Simulation summary

r²SCAN predicts that monoclinic IrK2Cl2Br4 [C2/m, monoclinic] has a magnetization M of 0.1 μ_B/atom.